Within r²SCAN, GaO5SrTe(010) surface (C2/c, No. 15) (top layer half a plane of Te, then 3 O) is found to have an out-of-plane displacement of outer tellurium atoms (positive away from the slab centre) of -0.27 Å.
AgAsSr(10-11) surface (P63/mmc, No. 194) (top layer half a plane of Sr, then Ag) was studied in r²SCAN, where its out-of-plane displacement of outer strontium atoms (positive away from the slab centre) equals -0.44 Å.
Heusler MnNi2Sn(110) surface (Fm-3m, No. 225) (top layer MnNi2Sn, then MnNi2Sn) was studied in r²SCAN, where its out-of-plane displacement of outer nickel atoms (positive away from the slab centre) equals -0.17 Å, its out-of-plane displacement of outer tin atoms (positive away from the slab centre) equals 0.24 Å and its out-of-plane displacement of outer manganese atoms (positive away from the slab centre) equals 0.02 Å.
Within r²SCAN, Ba3CaIr2O9(001) surface (C2/c, No. 15) (top layer half a plane of BaO3, then Ir, BaO3, Ca, BaO3, Ir, BaO3 and Ir) is found to have an out-of-plane displacement of outer barium atoms (positive away from the slab centre) of 0.21 Å.
Within r²SCAN, O2TeU2(103) surface (I4/mmm, No. 139) (top layer O, then U) is found to have an out-of-plane displacement of outer oxygen atoms (positive away from the slab centre) of -0.12 Å.
Within r²SCAN, triclinic potassium gadolinium molybdate(01-1) surface (top layer O, then O and 2 O) is found to have an out-of-plane displacement of outer oxygen atoms (positive away from the slab centre) of 0.28 Å.
Within r²SCAN, tetragonal Ruddlesden-Popper Hf2O7Sr3(101) surface (top layer half a plane of Sr, then O, Sr and O) is found to have an out-of-plane displacement of outer strontium atoms (positive away from the slab centre) of -0.40 Å.
Within r²SCAN, IrMgP(001) surface (P21/c, No. 14) (top layer P, then Mg) is found to have an out-of-plane displacement of outer phosphorus atoms (positive away from the slab centre) of 0.15 Å.
Within r²SCAN, triclinic stannous pyrophosphate(010) surface (top layer Sn, then O) is found to have an out-of-plane displacement of outer tin atoms (positive away from the slab centre) of -0.45 Å.
The (100) facet of bismuth selenide (Bi2Se3) (P21/m, No. 11) (top layer Se, then BiSe) was studied in r2SCAN+rVV10, where its out-of-plane displacement of outer selenium atoms (positive away from the slab centre) equals -0.02 Å.
Within r²SCAN, pre-perovskite lead titanate(001) surface (top layer half a plane of PbTiO3, then PbTiO3) is found to have an out-of-plane displacement of outer lead atoms (positive away from the slab centre) of -0.16 Å and an out-of-plane displacement of outer titanium atoms (positive away from the slab centre) of -0.14 Å.
The (01-12) surface of AgBiS2 (R-3m) (ending in half a plane of S over AgBi) was studied in r²SCAN, where its out-of-plane displacement of outer sulfur atoms (positive away from the slab centre) equals -0.32 Å.
GaLa2N3(001) surface (C2/c, No. 15) (top layer N, then La) was studied in r²SCAN, where its out-of-plane displacement of outer nitrogen atoms (positive away from the slab centre) equals -0.21 Å.
InRhY(10-10) surface (P-62m, No. 189) (top layer Y, then Rh) was studied in r²SCAN, where its out-of-plane displacement of outer yttrium atoms (positive away from the slab centre) equals -0.24 Å.
Within r²SCAN, the (0001) surface of CoNi4 (R-3m) (ending in Ni over Ni and Co) is found to have an out-of-plane displacement of outer nickel atoms (positive away from the slab centre) of -0.02 Å.
The (100) surface of Sr2CoSi2O7 (P-421m) (ending in O over Sr) was studied in r2SCAN+U, where its out-of-plane displacement of outer oxygen atoms (positive away from the slab centre) equals -0.17 Å.
Within r²SCAN, the (01-12) facet of magnesium cyanamide (MgCN2) (R-3m, No. 166) (top layer N, then MgC) is found to have an out-of-plane displacement of outer nitrogen atoms (positive away from the slab centre) of -0.12 Å.
Within r2SCAN+rVV10, AuPrSb2(112) surface (P4/nmm, No. 129) (top layer Sb, then Pr2Au2Sb2) is found to have an out-of-plane displacement of outer antimony atoms (positive away from the slab centre) of 0.23 Å.
Within r²SCAN, Ag3RuSc2(001) surface (P4/mmm, No. 123) (top layer half a plane of Ag, then Ag and Sc) is found to have an out-of-plane displacement of outer silver atoms (positive away from the slab centre) of -0.30 Å.
Within r²SCAN, DyNi2P2(101) surface (I4/mmm, No. 139) (top layer P, then Ni) is found to have an out-of-plane displacement of outer phosphorus atoms (positive away from the slab centre) of -0.04 Å.
The (110) surface of TiW5 (Cmmm) (ending in half a plane of Ti over W) was studied in r²SCAN, where its out-of-plane displacement of outer titanium atoms (positive away from the slab centre) equals -0.16 Å.
Within r2SCAN+rVV10, the (310) surface of PdSe2O5 (C2/c) (ending in Se (out of SeO2) over 2 O, O, 2 O (out of SeO2) and Pd2Se2) is found to have an out-of-plane displacement of outer selenium atoms (positive away from the slab centre) of -0.05 Å.
AsBBa3S7(010) surface (Pnma, No. 62) (top layer half a plane of S, then half a plane of S and Ba3BAsS3) was studied in r2SCAN+rVV10, where its out-of-plane displacement of outer sulfur atoms (positive away from the slab centre) equals -0.09 Å.
Within r²SCAN, BrCe3S8Si2(20-1) surface (C2/c, No. 15) (top layer S, then S, S and S) is found to have an out-of-plane displacement of outer sulfur atoms (positive away from the slab centre) of -0.06 Å.
OsTm3(010) surface (Pnma, No. 62) (top layer Tm, then TmOs) was studied in r²SCAN, where its out-of-plane displacement of outer thulium atoms (positive away from the slab centre) equals -0.08 Å.
D011 nickel trialuminide(010) surface (top layer Al, then NiAl) was studied in r²SCAN, where its out-of-plane displacement of outer aluminum atoms (positive away from the slab centre) equals -0.19 Å.
Ru3Ta(0001) surface (R-3m, No. 166) (top layer 3 Ru, then Ta) was studied in r²SCAN, where its out-of-plane displacement of outer ruthenium atoms (positive away from the slab centre) equals -0.07 Å.
Within r²SCAN, the (100) facet of arsenopyrite (iron arsenic sulfide) (top layer As, then Fe) is found to have an out-of-plane displacement of outer arsenic atoms (positive away from the slab centre) of -0.08 Å.
Within r²SCAN, the (001) surface of Rb2Li2GeO4 (P-1) (ending in Rb over O) is found to have an out-of-plane displacement of outer rubidium atoms (positive away from the slab centre) of -0.04 Å.
Within r²SCAN, the (10-11) surface of PuS (R-3m) (ending in half a plane of S over Pu) is found to have an out-of-plane displacement of outer sulfur atoms (positive away from the slab centre) of -0.07 Å.
Within r²SCAN, the (001) surface of Ba2ZnSi2O7 (C2/c) (ending in half a plane of ZnO over O) is found to have an out-of-plane displacement of outer oxygen atoms (positive away from the slab centre) of -0.61 Å and an out-of-plane displacement of outer zinc atoms (positive away from the slab centre) of -0.48 Å.
The (10-10) surface of MgHfZn4 (P6/mmm) (ending in 2 Zn over MgHf) was studied in r²SCAN, where its out-of-plane displacement of outer zinc atoms (positive away from the slab centre) equals 0.01 Å.